First-principles data

ωB97M-V/C-PCM//B3LYP-D4 predicts that the aqueous cleavage of the Si-N bond of Si(OH)3-NHSiH3 (a cluster model of silicon nitride) by NH2OH (by its O) (3 further explicit waters, etchant at 1 mol/L, associative path) (remark: this method missed its lab check) has a Gibbs free energy of the product complex relative to the separated reactants at 25 °C of 0.9 kJ/mol.
LC-ωPBE-D3(BJ)/SMD//B3LYP-D4 gives the aqueous cleavage of the Si-Si bond of SiH3-SiH3 (a cluster model of silicon) by water (helped by NH3) (3 further explicit waters, etchant at 1 mol/L, associative path) (remark: this method missed its lab check) a Gibbs free energy of the product complex relative to the separated reactants at 25 °C of -44.8 kJ/mol.
LC-ωPBE-D3(BJ)/SMD//B3LYP-D4 gives the acetic acid attack in water that cleaves the Si–O bond of a Si(OH)₂F-OSi(OH)₃ cluster used to model SiO₂ (3 further explicit waters, etchant at 1 mol/L, associative path) (remark: this method missed its lab check) a Gibbs free energy of the product complex relative to the separated reactants at 25 °C of 45.7 kJ/mol.
DLPNO-CCSD(T)/CBS//B3LYP-D4 plus ωB97M-V/SMD solvation predicts that the aqueous cleavage of the Si-N bond of Si(NH2)3-NH2 (a cluster model of silicon nitride) by NH2O⁻ (3 further explicit waters, etchant at 1 mol/L, associative path) (remark: this method missed its lab check) has a Gibbs free energy of the product complex relative to the separated reactants at 25 °C of -16.4 kJ/mol.